First-principles data

When NaInPaCl6 [P-31c] is calculated with r2SCAN+rVV10, the electron effective mass is 36.00 m_e.

We ran r²SCAN on Ba₂NbF₈ (barium niobium fluoride) [Cm] and found that its electron effective mass is 24.00 m_e.

We ran r2SCAN+rVV10 on Cs₂PbNp₂Se₆ (cesium lead neptunium selenide) [C2/m] and found that its electron effective mass is 30.00 m_e.

When Ag₂AtF·H₂O [P2₁] is calculated with r2SCAN+rVV10, the electron effective mass is 0.20 m_e.

When GeSi₂As₃ [C2/m] is calculated with r2SCAN+rVV10, the electron effective mass is 0.35 m_e.

When ZnGa₂O₄ (zinc gallium oxide) [Imma] is calculated with r²SCAN, the electron effective mass is 0.26 m_e.

We ran r²SCAN on GdDyO2(OH)2 [Pm] and found that its electron effective mass is 0.60 m_e.

We ran r²SCAN on NaBaBO3 [C2/m] and found that its electron effective mass is 0.58 m_e.

When TlCdHfF₇ (thallium cadmium hafnium fluoride) [Cmcm] is calculated with r²SCAN, the electron effective mass is 0.98 m_e.

When AuAsF₆ [F4̄3m] is calculated with r²SCAN, the electron effective mass is 0.58 m_e.

When La2GeO2S3 [Pnma] is calculated with r²SCAN, the electron effective mass is 1.50 m_e.

When HoLi₂IO₆ [R3̄] is calculated with r²SCAN, the electron effective mass is 0.99 m_e.